amorphous In-Zn oxide (In:Zn = 1:2), Zn atom (with a share of the trapped electrons; neighbours O at 1.93, 1.99 and 2.15 Å; nearest metal Zn at 2.36 Å; 2.96 Å from the defect) at interstitial H (charge -1; as a hydroxyl; nearest metals Zn at 2.2 Å, Zn at 2.5 Å, Zn at 2.6 Å, In at 2.8 Å and In at 2.9 Å) by r2SCAN ΔSCF (remark: not checked against measurements; a learned potential made the glass; it may ionize in a larger cell; metals trap two of the electrons, and in HSE06 such forms are almost never as stable as charge +1; without the cell's charged background, about 0.2 eV higher per unit of positive charge) -> XPS chemical shift ΔEb of the Zn 2p level relative to its mean in the defect-free film -0.77 eV
the reaction MoCl4* + H* → MoCl3* + HCl* on Si-terminated tetragonal MoSi2(112) precovered with 7.3 H per nm², 1.24 nm² cell by harmonic transition-state theory on r2SCAN+rVV10//rev-vdW-DF2 (remark: the same calculation in rev-vdW-DF2 missed its lab check on clean surfaces' barriers; the barrier may be too high, as the path starts above the reactants' lowest state; the surface itself rearranges; the layer rearranges into a higher form than its reference, and a lower one may exist; the barrier may be too low, as DFT didn't follow the whole path; only an estimate, as no saddle converged; may be too fast, as any rise to the separated fragments isn't counted) -> log10(kf/s⁻¹) at 200 °C, per site at unit coverages -5.2, log10(kf/s⁻¹) at 300 °C, per site at unit coverages -1.8, log10(kf/s⁻¹) at 400 °C, per site at unit coverages 0.5
Si2Cl6 on silicon-terminated CoSi2(111) with a pre-existing N,N′-diisopropylacetamidinate (iPr-amd) coverage of 1.3 per nm², 1.49 nm² cell, iPr-amd: N,N'-diisopropylacetamidinate by optB88-vdW//rev-vdW-DF2 (remark: the same calculation in rev-vdW-DF2 missed its lab check on clean surfaces) -> Ead (negative = bound) -0.75 eV
one Ag atom inserted into a silicon-rich a-SiN:H network containing 13% hydrogen, q = +1 e, Fermi level in mid-gap, arithmetic mean over the global-minimum sites of the cells by PBEsol on r2SCAN geometries (remark: not checked against measurements; the glass is a bond-switching model) -> solution energy with bulk silver as the reference state 1.82 eV, solution energy referenced to the isolated Ag atom -1.27 eV
non-crystalline SiO2 having 1.4 free OH groups per nm² of surface, one impact of a neutral 50 eV Ar atom, incident 75° off normal, on a line 1.09 Å from O 0.7 Å below the top and 0.87 Å from Si 1.7 Å below the top, slab at 0 K by r²SCAN (remark: not checked against measurements; one trajectory, not a mean; a learned potential made the glass) -> energy of the relaxed post-impact slab and all outgoing species at rest, relative to the initial slab plus the isolated projectile 2.28 eV
cubic CaF2, H(i)-La(Ca) associate, charge 0, C4v symmetry, local vibrational mode: the 2nd highest of 2, 2-fold degenerate by r²SCAN -> harmonic frequency 968 cm^-1, harmonic vibrational wavenumber (fewer displacements, as in the comparison of functionals) 973 cm^-1, harmonic LVM frequency ω after D-for-H substitution at the defect 703 cm^-1
O vacancy near the SiO2/4H-SiC interface on the polar basal-plane faces, 3.1 Å into the amorphous SiO2 from interface 1, the Si face, (0001), of 4H-SiC against SiO2, total charge +1, reaction: Si-H-Si → Si-Si + H on a nearby anion by r²SCAN (remark: one path at one site in one model; only H's modes are counted; not checked against measurements) -> ZPE correction to Ea,fwd with ordinary hydrogen (protium) -0.064 eV, forward-barrier shift from zero-point motion with deuterium -0.045 eV, ΔE_ZPE,rev (H) -0.130 eV, zero-point contribution to the barrier of the back reaction with deuterium -0.092 eV, change in reaction energy due to zero-point energy, for hydrogen 0.066 eV, ZPE correction to the reaction energy (D) 0.047 eV
amorphous In-Ga-Zn-O (In:Ga:Zn = 3:1:2), O atom (bonded to 2 In and 1 Ga; 3.59 Å from the defect) at an O vacancy (charge +2; the missing O was bonded to 2 In, 1 Ga and 1 Zn; nearest metals In at 1.9 Å, Ga at 2.0 Å, In at 2.6 Å, In at 2.9 Å and Zn at 3.2 Å) by r²SCAN (remark: not checked against measurements; a learned potential made the glass; includes a lasting rearrangement of the glass; without the cell's charged background, about 0.2 eV higher per unit of positive charge; with the core hole its sign may differ) -> initial-state contribution to the O 1s binding energy shift from the average over O atoms in the defect-free film -0.25 eV, O 1s binding energy shift in the initial-state approximation, relative to the same atom without the defect 0.07 eV
amorphous In-Ga-Zn-O (In:Ga:Zn = 10:1:1), O atom (bonded to 4 In; 3.61 Å from the defect) at interstitial H (charge -1; as a hydroxyl; nearest metals Ga at 2.5 Å, In at 2.7 Å, In at 2.9 Å, In at 2.9 Å and In at 2.9 Å) by LAK on r2SCAN geometries (remark: such values missed their lab check; a learned potential made the glass; metals trap two of the electrons, and in HSE06 such forms are almost never as stable as charge +1) -> ¹⁷O C_Q -2.37 MHz
hydroxylated (-111) surface of monoclinic HfO2 with 2.3 terminal and 2.3 bridging OH groups per nm², surface Hf atom (bonded to 6 O, and to O of the adsorbate; 1.6 Å below the adsorbate-free surface's top heavy atom) beside intact adsorbed RuCpEt(CO)2, at a coverage of 0.76/nm² by r2SCAN+rVV10 -> shortest Hf-O bond distance 2.03 Å, largest bond length d(Hf–O) 2.23 Å, Hf(surface)-O(adsorbate) bond distance 2.43 Å
bare Mo(110) surface, surface Mo atom (bonded to 10 Mo, and to O of the adsorbate; 0.2 Å above the adsorbate-free surface's top heavy atom; one of 3 alike) beside intact adsorbed Hf(OEt)4, at a coverage of 0.65/nm² by PBEsol ΔSCF on r2SCAN+rVV10 geometries (remark: its lab check passed, but had no case like this) -> Mo 3d5/2 core-level binding energy (CLBE, Fermi-level reference, aligned to one measured peak) 227.94 eV, molybdenum 3d5/2 core-electron binding energy shift (ΔCEBE) from the same level in the substrate 0.04 eV
missing O atom with H added, near the boundary of amorphous HfO2 on amorphous InGaZnO4, 1.9 Å into the a-HfO2 from interface 1 by HISS (remark: one site in one model; includes a wider rearrangement of the stack; a lower structure may be missing; the passivant doesn't stay bonded at the defect; not checked against measurements) -> hydrogen binding energy (positive when bound, relative to the free atom) for EF at the top of the valence band of amorphous InGaZnO4 6.65 eV, dissociation energy for release of a free H atom, EF at midgap of a-InGaZnO4 4.87 eV, hydrogen binding energy (positive when bound, relative to the free atom) for EF at the bottom of the conduction band of amorphous InGaZnO4 3.10 eV
amorphous In-Ga-Zn-O (In:Ga:Zn = 1:2:1), O atom (bonded to 2 In, 1 Ga and 1 Zn at 1.92 to 2.30 Å), defect-free, melt-quenched sample 7 by LAK on r2SCAN geometries (remark: such values missed their lab check; a learned potential made the glass) -> ¹⁷O C_Q 3.32 MHz
ferroelectric Pca2_1 HfO2(001) film sandwiched between Mo(110) electrodes under short-circuit conditions, 8 cation planes thick, bcc Mo strained to fit the film, abrupt single-domain model, polarization counted from cubic fluorite, with 1/2 O removed for each outermost cation at its top interface, polarized toward the top interface by r2SCAN+rVV10 (remark: not checked against measurements) -> bulk-normalized out-of-plane polarization at the film's midplane 88 %
W(CH3)6(g) + 3 N2H4(g) → W(s) + 6 HCN(g) + 12 H2(g) by ωB97M(2) with measured sublimation enthalpies (remark: the same calculation in ωB97M-V missed its lab check) -> reaction enthalpy ΔH at T = 298 K 3.23 eV
aqueous cleavage of the Si-O bond of Si(OH)2-O in the ring Si(OH)2O(SiH2O)2 (a cluster model of strained SiO2) by HO2⁻ (keeping its O-O bond), 3 additional explicit water molecules, 1 M etchant, associative mechanism by ωB97M-V/C-PCM//B3LYP-D4 (remark: this method missed its lab check; the change with temperature is unreliable) -> log₁₀(k_TST/s⁻¹) per bond (80 °C, [etchant] = 1 M) 5.4